According to PBE, Ba2SI2 [Ibam] (-3% uniaxial strain along [010]) has a distance from Ba to its farthest first-shell neighbor of 2.996 angstrom and an average lateral strain of 1.388 %. According to PBE, cubic BaF2 [Fm-3m] (+1.6% uniaxial strain along [111], other dimensions held) has a distance from Ba to its farthest first-shell neighbor of 2.736 angstrom. At the PBEsol level, Ba4Ti3O10 [Cmce] shows a distance from Ba to its farthest first-shell neighbor of 2.860 angstrom. At the PBE level, Ba2CaHf3O9 [Amm2] (-1.2% uniaxial strain parallel to [100]) shows a distance from Ba to its farthest first-shell neighbor of 3.652 angstrom and an average lateral strain of 0.271 %.